Computed values

crystal  symmetry  system  method  result
α-AgF₂  Pbca  sheet, 1L  r2SCAN+D3(BJ)  D(E) averaged from about 0.2 eV below to about 0.2 eV above EF 0.788 states/eV per atom
FeB-type ZrSi  -  -  RPBE  D(E) averaged from about 0.2 eV below to about 0.2 eV above EF 0.255 states/eV per atom
CoNiGeSi (110) surface  Pmm2  film 4.4 angstroms in thickness  GGA-PBEsol  D(E) averaged from about 0.2 eV below to about 0.2 eV above EF 0.839 states/eV per atom
L11 PtAg  R-3m  -  WC  D(E) averaged from about 0.2 eV below to about 0.2 eV above EF 0.417 states/eV per atom; ⟨vF⟩ 8.193 10⁵ m/s
LuNi₂B₂C  I4/mmm  -  GGA-PBE  D(E) averaged from about 0.2 eV below to about 0.2 eV above EF 0.496 states/eV per atom
NbMo2  P-3m1  (10-10) surface, 3.9 Å film  WC  D(E) averaged from about 0.2 eV below to about 0.2 eV above EF 1.224 states/eV per atom
NiSi₂ (111) surface  Fm3̄m  film 12.4 angstroms in thickness  GGA-PBE  D(E) averaged from about 0.2 eV below to about 0.2 eV above EF 0.308 states/eV per atom
Hf2Ta3C5  Immm  (010) surface, 6.8 Å film  GGA-PBE  D(E) averaged from about 0.2 eV below to about 0.2 eV above EF 0.198 states/eV per atom
3R-NbS₂  -  -  DFT-LDA  D(E) averaged from about 0.2 eV below to about 0.2 eV above EF 0.858 states/eV per atom; ⟨vF⟩ 2.550 10⁵ m/s
CoCu₄  -  (100) film, ~7 Å slab cut parallel to {211} of the cubic parent structure, with Al occupying the outermost Cu sites  GGA-PBEsol  D(E) averaged from about 0.2 eV below to about 0.2 eV above EF 0.571 states/eV per atom; spin polarization ratio near the Fermi energy -31.52 %; maximum local spin moment 1.233 Bohr magnetons
BeTiB  P-6m2  (11-20) surface, 4.9 Å film  GGA-PBEsol  D(E) averaged from about 0.2 eV below to about 0.2 eV above EF 0.677 states/eV per atom
rock-salt HfN (001) surface  Fm3̄m  film 13.6 angstroms in thickness  GGA-PBE  D(E) averaged from about 0.2 eV below to about 0.2 eV above EF 0.289 states/eV per atom
ordered Hf₀.₅Zr₀.₅N  P6̄m2  -  GGA-PBE  D(E) averaged from about 0.2 eV below to about 0.2 eV above EF 0.259 states/eV per atom
NiAs-type CrSb  P63/mmc  (10-10) surface, 3.4 Å film  r2SCAN+rVV10  D(E) averaged from about 0.2 eV below to about 0.2 eV above EF 0.931 states/eV per atom; spin polarization ratio near the Fermi energy 8.65 %; maximum local spin moment 3.538 Bohr magnetons
CuO  -  (101) film, thickness t ≈ 8 Å  DFT-LDA  D(E) averaged from about 0.2 eV below to about 0.2 eV above EF 0.655 states/eV per atom
TaRu₃ (111) surface  Pm3̄m  film 4.5 angstroms in thickness  GGA-PBEsol  D(E) averaged from about 0.2 eV below to about 0.2 eV above EF 1.191 states/eV per atom